{"formula": "YRu3Si2", "sg": "P6/mmm", "case": "on the lattice of YRu3Al2", "xc": "revPBE", "density of states within about 0.2 eV of the Fermi energy [states/eV per atom]": 0.982, "spin polarization around the Fermi energy [%]": -1.97, "largest single-site spin moment (m_max) [Bohr magnetons]": 0.084}
{"formula": "fcc Ti", "xc": "AM05", "density of states within about 0.2 eV of the Fermi energy [states/eV per atom]": 1.718, "average electron speed at the Fermi level [10⁵ m/s]": 3.381}
{"formula": "SbVSe₄", "case": "isolated sheet, in-plane uniaxial ε = -1.6%, ⊥ shortest lattice translation", "xc": "DFT-PBE", "density of states within about 0.2 eV of the Fermi energy [states/eV per atom]": 0.662, "largest single-site spin moment (m_max) [Bohr magnetons]": 0.902}
{"formula": "rhombohedral La₂Ag₄PbGa", "sg": "R3̄m", "xc": "AM05", "density of states within about 0.2 eV of the Fermi energy [states/eV per atom]": 0.271}
{"formula": "cubic SrSnNbTiO₆", "sg": "F4̄3m", "case": "+0.75% (001) biaxial strain", "xc": "DFT-PBE", "density of states within about 0.2 eV of the Fermi energy [states/eV per atom]": 0.274, "strain energy per atom [meV per atom]": 1.350, "mean in-plane stress σ∥ (positive = tensile) [GPa]": 2.466}
{"formula": "cubic Cr₂CoGa", "sg": "Fm3̄m", "xc": "DFT-PBE", "remark": "doubtful", "density of states within about 0.2 eV of the Fermi energy [states/eV per atom]": 1.130, "average electron speed at the Fermi level [10⁵ m/s]": 1.860, "largest single-site spin moment (m_max) [Bohr magnetons]": 2.215}
{"formula": "cubic Mg₂CeLa", "sg": "Fm3̄m", "case": "biaxially strained by +1% in the (001) plane, cell otherwise fixed", "xc": "DFT-PBEsol", "remark": "doubtful", "density of states within about 0.2 eV of the Fermi energy [states/eV per atom]": 2.687, "spin polarization around the Fermi energy [%]": 59.15}
{"formula": "monoclinic Hf₂WMoN₄", "sg": "C2/m", "xc": "DFT-PBE", "density of states within about 0.2 eV of the Fermi energy [states/eV per atom]": 0.252}
{"formula": "monoclinic Ti₂HfMoC₄", "sg": "C2/m", "case": "-2.4% [010] uniaxial strain", "xc": "DFT (LDA)", "density of states within about 0.2 eV of the Fermi energy [states/eV per atom]": 0.344, "strain energy per atom [meV per atom]": 9.457, "axial stress under uniaxial loading (tensile positive) [GPa]": -12.23}
{"formula": "rhombohedral Cd₂SeTe", "sg": "R3̄m", "case": "in the Sn₂SeTe lattice", "xc": "DFT-PBEsol", "density of states within about 0.2 eV of the Fermi energy [states/eV per atom]": 0.394, "average electron speed at the Fermi level [10⁵ m/s]": 3.742}
{"formula": "orthorhombic Ni₂GeSi", "sg": "Pmn2₁", "case": "-1.2% [100] uniaxial strain", "xc": "DFT-PBE", "density of states within about 0.2 eV of the Fermi energy [states/eV per atom]": 0.321, "strain energy per atom [meV per atom]": 0.426, "axial stress under uniaxial loading (tensile positive) [GPa]": -0.843}
{"formula": "hcp Ir", "case": "pressurized to 5 GPa", "xc": "DFT (LDA)", "density of states within about 0.2 eV of the Fermi energy [states/eV per atom]": 1.109}